First-principles data

GaCo2LiO4 (space group I-42m) by SCAN+rVV10 → magnetic moment 0.00 μB per atom
IrAsO4 (space group I4_1md) by r2SCAN+rVV10 → magnetic moment 0.01 μB per atom
AlTiCe2O6 (space group R-3) by DFT-r2SCAN → magnetic moment 0.30 μB per atom
Fe2V (space group Immm) by DFT (LDA) (remark: doubtful) → magnetic moment 1.08 μB per atom
KCoO2 (space group P4/nmm), -1% biaxial strain in the (001) plane by LDA+U (remark: not the ground state) → magnetic moment 1.00 μB per atom
NiPtCo2Cu2 (space group P4/mmm), biaxially strained by +1% in the (001) plane by AM05 → magnetic moment 0.66 μB per atom
MnBa2TeO6 (space group Fm-3m), biaxially strained by +0.75% in the (001) plane by PBE0 (remark: not the ground state) → magnetic moment 0.50 μB per atom
FeGaLa2O6 (space group R-3) by PBEsol+U (remark: not the ground state) → magnetic moment 0.50 μB per atom
CaCrMnP2 (space group I-4m2), +3% biaxial strain in the (100) plane, other dimensions held by DFT-HSE06 → magnetic moment 1.30 μB per atom
Sc2TiSe4 (space group Cmmm) by HISS → magnetic moment 0.22 μB per atom
Cu3AgNi (space group R3m) by DFT (LDA) → magnetic moment 0.02 μB per atom
Al3Co5 (space group Im-3m) by PBEsol+SOC → magnetic moment 0.52 μB per atom
SnMnMg (space group P4/nmm) by DFT-PBEsol → magnetic moment 0.80 μB per atom
AgPdTi2 (space group Fm-3m) by DFT-PBEsol → magnetic moment 0.20 μB per atom
MnAlPb (space group I4mm) by HISS (remark: doubtful: it relaxed to a cell whose proportions differ from the given one's by over 8%) → magnetic moment 1.42 μB per atom
FePd2Cu (space group P4/mmm) by r2SCAN+rVV10 → magnetic moment 0.94 μB per atom
MoTi2Ta2P5 (space group P-6m2) by DFT-HSE06 → magnetic moment 0.17 μB per atom
Ni2AuSi (space group P4/mmm), on the lattice of Ni2AuGa by SCAN (remark: doubtful) → magnetic moment 0.00 μB per atom
TiOsCoGa (space group F-43m), on the lattice of TiFeCoGa by WC → magnetic moment 0.00 μB per atom
Fe2BiSbO8 (space group Immm) by BLYP → magnetic moment 0.00 μB per atom
IrBaSiO6 (space group P312), +1% axial strain in the [11-20] direction by HSE03 → magnetic moment 0.33 μB per atom
Ni2Gd2Si5Ge (space group Amm2) by PBEsol+SOC → magnetic moment 1.37 μB per atom
B2 MnNi, +4.5% axial strain in the [111] direction by WC → magnetic moment 2.20 μB per atom
Zn6CuMn (space group P4/mmm), biaxially strained by +2% in the (001) plane by DFT-r2SCAN → magnetic moment 0.43 μB per atom
Cu3Au-type Ni3Pt by DFT (LDA) → magnetic moment 0.52 μB per atom; vs lab value: saturation moment per atom 0.38 μB (Cu3Au type (L1_2), ordered, annealed, ordered; extrapolated to 0 K)
Pd4YNdLa2 (space group Cm) by rVV10+U → magnetic moment 0.40 μB per atom
K3Pr2YS6 (space group C2/m) by DFT-r2SCAN → magnetic moment 0.33 μB per atom
FeAlB2O6 (space group R-3) by HISS (remark: not the ground state) → magnetic moment 0.50 μB per atom
CsCl-type HfCo by LAK (remark: not the ground state) → magnetic moment 0.49 μB per atom
Pt10WMn (space group C2/m) by DFT-HSE06 (remark: not the ground state) → magnetic moment 0.54 μB per atom
VMg4O5 (space group I4/m) by TASK (remark: not the ground state) → magnetic moment 0.30 μB per atom
Ag4CoFePd6 (space group I4/mmm) by WC (remark: not the ground state) → magnetic moment 0.51 μB per atom